NiCo2Te4 (space group I41/amd), neutral Ni vacancy, 28-atom cell; hybrid DFT (HSE06); density of electronic states g(E) within roughly 0.4 eV on either side of the Fermi level: 0.307 states/eV per atom
Pt9Sn2Bi (space group P4/mmm), neutral Pt vacancy (site 1 of 4), 24-atom cell; DFT (PBEsol); density of electronic states g(E) within roughly 0.4 eV on either side of the Fermi level: 0.494 states/eV per atom
A15 Mo₃Ge (space group Pm3̄n), niobium-on-germanium substitution (Nb_Ge), 25% Nb doping; optPBE-vdW; density of electronic states g(E) within roughly 0.4 eV on either side of the Fermi level: 0.592 states/eV per atom
AlCuPtPd (space group Fmmm); WC; density of electronic states g(E) within roughly 0.4 eV on either side of the Fermi level: 0.263 states/eV per atom
Ni2Ge (space group P63/mmc), Mo substituting for Ge, 16.7% Mo; DFT (PBEsol); density of electronic states g(E) within roughly 0.4 eV on either side of the Fermi level: 0.648 states/eV per atom
GaIn₂P₂As (space group P3̄m1), selenium-on-arsenic substitution (Se_As), 1 out of 4; PBEsol+D3(BJ); density of electronic states g(E) within roughly 0.4 eV on either side of the Fermi level: 0.438 states/eV per atom
SnGe₅ (space group P3̄m1), neutral germanium vacancy defect (Vac_Ge) (site 5 of 5), 36 atoms/cell; DFT (r2SCAN); density of electronic states g(E) within roughly 0.4 eV on either side of the Fermi level: 0.187 states/eV per atom
MgAuSe2O6 (space group P-1), neutral O vacancy (2-fold site), 30-atom cell; DFT (r2SCAN) (remark: doubtful: the average over energy may be far from the value at the Fermi level itself, and can even change the other way); density of electronic states g(E) within roughly 0.4 eV on either side of the Fermi level: 0.162 states/eV per atom